- strontium palladium zinc germanide SrPdZnGe2 (I-4m2, tetragonal): DFT-PBEsol density of states within about 0.4 eV of the Fermi level 0.335 states/eV per atom
- yttrium indium tin carbide Y4InSnC2 (P-6m2, hexagonal), Si-for-In substitution, on 1 of 4 sublattice sites: DFT (LDA) density of states within about 0.4 eV of the Fermi level 0.508 states/eV per atom